First-principles data

compound  system  theory  remark  result
0°-aligned WS<sub>2</sub> bilayer undergoing interlayer slip from AbA-BcB to AbA-CaC stacking  under a vertical pressure of 4 GPa, sites lettered from the bottom, anions in capitals  rev-vdW-DF2  not checked against measurements; this method probably binds layers somewhat too strongly  activation energy for interlayer sliding 38.14 meV per unit cell; sliding energy barrier per unit area 4.382 meV Å⁻²
a bilayer of α-In2Se3-type In2S3 (fourfold side down) on α-In2Se3-type In2S3 (fourfold side up) sliding from AcBbA BcCaB to AcBbA CaAbC stacking  at -2% biaxial strain, sites lettered from the bottom, anions in capitals  LDA  not checked against measurements; a layer's own planes slip at some shifts, so it may keep its form only by symmetry; a change to the β form may be easier than sliding  activation energy for interlayer sliding 17.33 meV per unit cell; sliding energy barrier per unit area 1.424 meV Å⁻²
WSSe/WSSe bilayer whose lower layer has its Se side up and upper layer its Se side down (S-W-Se then Se-W-S from the bottom), sliding from AbA BcB to AbA CaC  under a vertical pressure of 4 GPa, sites lettered from the bottom, anions in capitals  optB86b-vdW  not checked against measurements; sensitive to the choice of valence shells  activation energy for interlayer sliding 37.21 meV per unit cell; sliding energy barrier per unit area 4.115 meV Å⁻²; maximum shear stress along the interlayer sliding path 1109 MPa